Computed values

PBEsol predicts that TaRh₂Zn [No. 123] has a ρ × λ (directional average) of 7.216 10⁻¹⁶ Ω m², a product of resistivity and electron mean free path in the ab plane of 7.074 10⁻¹⁶ Ω m², an out-of-plane (c-axis) ρλ product of 7.518 10⁻¹⁶ Ω m², a Voigt-Reuss-Hill Poisson ratio ν_VRH of 0.366, a longitudinal acoustic velocity (polycrystalline average) of 4.799 km s⁻¹ and a speed of sound (shear waves, polycrystal) of 2.205 km s⁻¹.
HISS gives MoPtAl₂ [No. 123] (remark: doubtful: differences from other cells or methods may come from unequal k-meshes, smearings or other settings) an arithmetic mean of the Voigt and Reuss shear moduli of 95.18 GPa, a Young's modulus (Voigt–Reuss–Hill average) of 247.5 GPa, a C11 of 326.8 GPa, a C12 of 172.2 GPa, a C13 of 137.6 GPa and a C33 of 310.8 GPa.